Simulation summary

We ran HISS on an N vacancy near the interface of Si3N4 on the polar faces of Al0.25Ga0.75N (5.9 Å into the Al0.25Ga0.75N from interface 2, the N face, (000-1), of Al0.25Ga0.75N against Si3N4, at a site bonded to 2 Al + 2 Ga) (remark: one site in one model; the same calculation in HSE06 missed its lab check) and found that its trap energy ET − EV for the +1/0 transition, with respect to the Al0.25Ga0.75N valence band is 3.92 eV and its trap energy ET − EV for the 0/-1 transition, with respect to the Al0.25Ga0.75N valence band is 4.01 eV. We ran r²SCAN on near-interface V_N, SiO2 on the polar faces of Al0.25Ga0.75N (d = 3.2 Å from interface 2 into Al0.25Ga0.75N, (000-1) N-face of Al0.25Ga0.75N abutting SiO2, NN: 2 Al + 2 Ga) (remark: one site in one model; includes a wider rearrangement of the stack; not converged with the cell's size; the same calculation in HSE06 missed its lab check) and found that its trap energy ET − EV for the +2/+1 transition, with respect to the Al0.25Ga0.75N valence band is 0.84 eV. When substitutional N on the O site near the interface of Al2O3 on Al0.25Ga0.75N(0001) (4.7 Å deep in a-Al2O3 on Ga-face Al0.25Ga0.75N (0001), interface 1, 3 Al neighbours) is calculated with HSE06 (remark: one site in one model; includes a wider rearrangement of the stack; this method missed its lab check), the trap energy ET − EV for the +2/0 transition, with respect to the Al0.25Ga0.75N valence band is 1.08 eV, the conduction band minimum of Al0.25Ga0.75N minus the (+2/0) charge transition level is 2.63 eV, the defect level (+2/0) above EV of a-Al2O3 is 1.68 eV and the EC − Et (+2/0, a-Al2O3) is 3.75 eV.